DFT results

α-cristobalite SiO2(101) with 4.9 single silanols per nm², C atom (in a molecule with no bond to the surface; bonded to 3 C and Hf; one of 2 alike) of intact adsorbed Hf(MeCp)2Me(OMe), coverage 0.61 per nm²; r2SCAN ΔSCF on r2SCAN+rVV10 geometries (remark: not checked against measurements); core-level C 1s binding-energy shift (relative to C bonded to 3 C and Hf in gaseous Hf(MeCp)2Me(OMe)): 0.10 eV; initial-state part of the C 1s shift (relative to C bonded to 3 C and Hf in gaseous Hf(MeCp)2Me(OMe)): 0.62 eV; final-state (screening) part of the C 1s shift (relative to C bonded to 3 C and Hf in gaseous Hf(MeCp)2Me(OMe)): -0.52 eV